Sr4SnSiO8 in #22 by rigid-ion Morse (force field) → shear modulus (Hill average) 19.58 GPa, Young's modulus (Hill average) 53.14 GPa, highest zone-centre vibration of the computed cell 851.9 cm⁻¹, energy of mixing from Sr2SiO4 and Sr2SnO4 in the Fddd structure 16.65 meV/atom, Poisson's ratio (Hill average) 0.357, longitudinal speed of sound in a polycrystal 4.514 km/s
In6Ga4As3P5Sb2 in #8 by SevenNet-l3i5+D3(BJ) (machine-learned potential) → shear modulus (Hill average) 23.81 GPa, Young's modulus (Hill average) 62.76 GPa, highest zone-centre vibration of the computed cell 338.5 cm⁻¹, energy of mixing from In3Ga2P4Sb and In3Ga2As4Sb in the R3m structure -0.812 meV/atom, Poisson's ratio (Hill average) 0.318, Vickers hardness (empirical estimate) 3.596 GPa
AgCd2TlS4 in #121 by MACE-MPA-0 (machine-learned potential) → shear modulus (Hill average) 11.71 GPa, Young's modulus (Hill average) 32.37 GPa, elastic constant C11 53.85 GPa, elastic constant C12 42.65 GPa, elastic constant C13 42.00 GPa, elastic constant C33 49.96 GPa
InGaAlSb3 in #156 by PET-OMat-S (machine-learned potential) → shear modulus (Hill average) 22.69 GPa, Young's modulus (Hill average) 57.68 GPa, elastic constant C11 75.24 GPa, elastic constant C12 26.88 GPa, elastic constant C13 22.42 GPa, elastic constant C33 84.40 GPa
Mn4CoCu3Zn8 in #69 by SevenNet-0 (machine-learned potential) (remark: doubtful: it relaxed to a cell whose proportions differ from the given one's by over 8%) → shear modulus (Hill average) 20.27 GPa, Young's modulus (Hill average) 56.51 GPa, highest zone-centre vibration of the computed cell 202.3 cm⁻¹, Poisson's ratio (Hill average) 0.394, longitudinal speed of sound in a polycrystal 3.857 km/s, transverse speed of sound in a polycrystal 1.614 km/s
Rb2Na2MgCd3Bi4 in #42 by PET-MAD-S 1.6 (machine-learned potential) → shear modulus (Hill average) 10.67 GPa, Young's modulus (Hill average) 27.04 GPa, highest zone-centre vibration of the computed cell 222.2 cm⁻¹, energy of mixing from RbNaMg2Bi2 and RbNaCd2Bi2 in the P4mm structure -3.845 meV/atom, Poisson's ratio (Hill average) 0.267, longitudinal speed of sound in a polycrystal 2.408 km/s
Ti5Pt5Ge3Si2 in #160 by MACE-MPA-0+D3(BJ) (machine-learned potential) → shear modulus (Hill average) 58.17 GPa, Young's modulus (Hill average) 157.9 GPa, elastic constant C11 265.4 GPa, elastic constant C12 146.7 GPa, elastic constant C13 139.1 GPa, elastic constant C33 276.7 GPa
Co7NiCu4 in #156 by EAM (force field) → shear modulus (Hill average) 62.48 GPa, Young's modulus (Hill average) 165.1 GPa, elastic constant C11 246.2 GPa, elastic constant C12 130.7 GPa, elastic constant C13 85.25 GPa, elastic constant C33 289.8 GPa
LaYAgCu in F-43m by PET-OMAD-S (machine-learned potential) → shear modulus (Hill average) 18.06 GPa, Young's modulus (Hill average) 49.50 GPa, elastic constant C11 81.75 GPa, elastic constant C12 54.62 GPa, elastic constant C44 21.87 GPa, Poisson's ratio (Hill average) 0.370
Y6GeTe3Se2 in #12 by SevenNet-0 (machine-learned potential) → shear modulus (Hill average) 20.71 GPa, Young's modulus (Hill average) 56.24 GPa, Poisson's ratio (Hill average) 0.357, longitudinal speed of sound in a polycrystal 3.983 km/s, transverse speed of sound in a polycrystal 1.876 km/s, elastic Debye temperature 209.6 K
Sr2Si2S5O in #139 by SevenNet-l3i5 (machine-learned potential) → shear modulus (Hill average) 38.26 GPa, Young's modulus (Hill average) 98.41 GPa, highest zone-centre vibration of the computed cell 634.0 cm⁻¹, Poisson's ratio (Hill average) 0.286, longitudinal speed of sound in a polycrystal 5.954 km/s, transverse speed of sound in a polycrystal 3.260 km/s
Sc2GeS in #166 by PET-OMat-S (machine-learned potential) → shear modulus (Hill average) 38.03 GPa, Young's modulus (Hill average) 98.14 GPa, elastic constant C11 111.2 GPa, elastic constant C12 55.46 GPa, elastic constant C13 59.56 GPa, elastic constant C33 134.1 GPa
NaCuF3 in Pnma by SevenNet-0+D3(BJ) (machine-learned potential) (remark: doubtful: it relaxed to a cell whose proportions differ from the given one's by over 8%) → shear modulus (Hill average) 18.59 GPa, Young's modulus (Hill average) 51.06 GPa, Poisson's ratio (Hill average) 0.373, longitudinal speed of sound in a polycrystal 4.734 km/s, transverse speed of sound in a polycrystal 2.128 km/s, elastic Debye temperature 315.6 K
Mg3Ru2PtSn3 in #189 by SevenNet-0 (machine-learned potential) → shear modulus (Hill average) 32.84 GPa, Young's modulus (Hill average) 88.82 GPa, elastic constant C11 166.3 GPa, elastic constant C12 80.92 GPa, elastic constant C13 80.70 GPa, elastic constant C33 108.1 GPa
TaWCo4 in #164 by SevenNet-l3i5 (machine-learned potential) → shear modulus (Hill average) 86.90 GPa, Young's modulus (Hill average) 234.2 GPa, elastic constant C11 397.5 GPa, elastic constant C12 192.0 GPa, elastic constant C13 182.6 GPa, elastic constant C33 395.6 GPa
In8TeS2Se5 in #6 by rVV10 → shear modulus (Hill average) 13.71 GPa, Young's modulus (Hill average) 35.25 GPa, Poisson's ratio (Hill average) 0.286
Pu2SeS in #123 by r²SCAN (remark: doubtful) → shear modulus (Hill average) 38.82 GPa, Young's modulus (Hill average) 95.43 GPa, Poisson's ratio (Hill average) 0.229, longitudinal speed of sound in a polycrystal 3.304 km/s, transverse speed of sound in a polycrystal 1.958 km/s, elastic Debye temperature 222.1 K
Ru5Co3 in #156 by PET-OMat-S (machine-learned potential) → shear modulus (Hill average) 137.7 GPa, Young's modulus (Hill average) 346.9 GPa, elastic constant C11 446.2 GPa, elastic constant C12 153.0 GPa, elastic constant C13 130.2 GPa, elastic constant C33 443.0 GPa
Rb2PdBr3I in #38 by HSE → shear modulus (Hill average) 5.38 GPa, Young's modulus (Hill average) 13.51 GPa, Poisson's ratio (Hill average) 0.255, longitudinal speed of sound in a polycrystal 2.091 km/s, transverse speed of sound in a polycrystal 1.199 km/s, elastic Debye temperature 115.2 K
Pb2Ti4O9Cl2 in C2/m by SevenNet-0 (machine-learned potential) → shear modulus (Hill average) 25.15 GPa, Young's modulus (Hill average) 65.27 GPa, highest zone-centre vibration of the computed cell 846.6 cm⁻¹, Poisson's ratio (Hill average) 0.297, longitudinal speed of sound in a polycrystal 4.195 km/s, transverse speed of sound in a polycrystal 2.253 km/s
InGa4Sb5 in #44 by SevenNet-l3i5 (machine-learned potential) → shear modulus (Hill average) 16.33 GPa, Young's modulus (Hill average) 40.70 GPa, Poisson's ratio (Hill average) 0.246, Vickers hardness (empirical estimate) 2.466 GPa, longitudinal speed of sound in a polycrystal 3.002 km/s, transverse speed of sound in a polycrystal 1.742 km/s
Ag3VSe4 in #215 by SevenNet-l3i5 (machine-learned potential) → shear modulus (Hill average) 4.34 GPa, Young's modulus (Hill average) 11.99 GPa, elastic constant C11 21.84 GPa, elastic constant C12 14.36 GPa, elastic constant C44 4.80 GPa, highest zone-centre vibration of the computed cell 314.4 cm⁻¹
PtTeSe4 in #2 by rVV10 → shear modulus (Hill average) 14.03 GPa, Young's modulus (Hill average) 37.40 GPa, Poisson's ratio (Hill average) 0.333
Ag4Hg2SiGeS2Te6 in #8 by PET-OMat-S (machine-learned potential) → shear modulus (Hill average) 11.25 GPa, Young's modulus (Hill average) 29.44 GPa, highest zone-centre vibration of the computed cell 500.4 cm⁻¹, energy of mixing from Ag2HgGeSTe3 and Ag2HgSiSTe3 in the Cm structure 0.107 meV/atom, Poisson's ratio (Hill average) 0.308, longitudinal speed of sound in a polycrystal 2.609 km/s